crystal; symmetry; case; method; remark; EA [eV]; experiment
monoclinic Ge2 Si3; C2/c; (100) surface, 8.7 Å thick hydrogen-passivated film; DFT-LDA; -; 3.5; -
BaTiO3; C2/m; (001) surface, 12.1 Å film; HSE; -; 1.9; BaTiO3 (P4mm): electron affinity = 3.82 eV
tetragonal As2 Ga4 N1 P1; I-42m; (100) surface, 13.3 Å thick; HISS; -; 4.3; -
rhombohedral In1 Na1 Se2; R-3m; (11-20) surface, 9.9 Å thick; LAK; -; 3.6; -
monoclinic Pt4 S1 Se4 Te3; Pm; two-dimensional crystal, 1 monolayer; rVV10; doubtful; 4.6; -
Sc2MoO6; P42/mnm; (001) surface, 18.5 Å film; WC; -; 2.4; -
Hf2PtNiSi2; R3m; (11-20) surface, 8.3 Å film; HSE12s; -; 3.8; -
LuH2O2Cl; P21/m; (010) surface, 3.5 Å film; HSE; -; 1.6; -
orthorhombic Ag1 S1 Sb1; Pnma; (100) surface, 18.5 Å thick; DFT-LDA; -; 4.7; -
rhombohedral Pt1 S1 Se1; R-3m; two-dimensional crystal, 1 monolayer; HSE06+D3; doubtful; 3.8; -
triclinic H1 K1 Se3; P-1; (100) surface, 12.6 Å thick; HISS; -; 3.4; -
As1 Cu1 O2; -; neutral oxygen vacancy defect (Vac_O) in a sheet, supercell size: 32 atoms; DFT-LDA; doubtful; 3.0; -
orthorhombic Cd2 Se3 Zn1; Cmc2_1; (110) surface, 12.3 Å thick; GGA-PBEsol; -; 4.3; -
hexagonal C1 S1 Sc2; P6_3/mmc; (11-20) surface, 6.8 Å thick; r2SCAN+rVV10; -; 3.1; -
MgZn2P2; P-3m1; (11-20) surface, 9.8 Å film; HSE; -; 3.7; -
Ag2Ga2SSe3; C2; (100) surface, 16.3 Å film; HISS; -; 4.6; -